DFT results

[PET-MAD-S 1.6 (machine-learned potential)] IrRhSrGe2 [I-4m2, tetragonal], +1% isotropic strain within the (110) plane: strain-induced change in total energy = 2.164 meV/atom, average in-plane stress (tensile positive) = 1.802 GPa
[r2SCAN] W7Hf2 [P-3m1, trigonal], (0001) plane strained biaxially by -3%, remaining dimensions unchanged (remark: doubtful): strain-induced change in total energy = 55.41 meV/atom
[PBEsol] In3GaP3Sb [Cm], -1.5% uniaxial strain along [010]: strain-induced change in total energy = 1.569 meV/atom, σ (uniaxial, tension positive) = -1.225 GPa
[SevenNet-0 (machine-learned potential)] SnHgCu2Se2S2 [Fmm2, orthorhombic], +1.6% isotropic strain within the (001) plane: strain-induced change in total energy = 1.842 meV/atom, average in-plane stress (tensile positive) = 0.762 GPa
[SevenNet-l3i5 (machine-learned potential)] EuCo4P3 [P4/mmm], +2% biaxial strain in the (001) plane, other dimensions held: strain-induced change in total energy = 9.852 meV/atom, average in-plane stress (tensile positive) = 5.430 GPa
[r2SCAN] L10 IrNb, uniaxial strain ε = +1% along [001] (remark: doubtful): strain-induced change in total energy = 1.665 meV/atom
[r2SCAN] GaY3Se4S2 [P1, triclinic], (001) plane strained biaxially by +3.6%, remaining dimensions unchanged: strain-induced change in total energy = 25.70 meV/atom, average in-plane stress (tensile positive) = 4.293 GPa
[r²SCAN+D3(BJ)] Pt3SSe5 [P31m, trigonal], uniaxial strain ε = +1% along [11-20]: strain-induced change in total energy = 0.869 meV/atom, σ (uniaxial, tension positive) = 1.345 GPa
[PET-OMat-S (machine-learned potential)] L12 Ni3Pt, [110]–[001] shear strain: +3.6%: strain-induced change in total energy = 5.764 meV/atom, σ_shear = 4.240 GPa
[r2SCAN] Mg2ZnAs2 [Ibam], +1.5% uniaxial strain along [001]: strain-induced change in total energy = 0.560 meV/atom, σ (uniaxial, tension positive) = 0.603 GPa
[Stillinger-Weber (force field)] Zn2Cd3Se3Te2 [Cm, monoclinic], uniaxial strain ε = -2.25% along [100]: strain-induced change in total energy = 3.465 meV/atom, σ (uniaxial, tension positive) = -1.760 GPa
[PBEsol] tetragonal WO3 [P4/ncc, tetragonal], uniaxial strain ε = +2.4% along [100]: strain-induced change in total energy = 5.331 meV/atom, σ (uniaxial, tension positive) = 5.312 GPa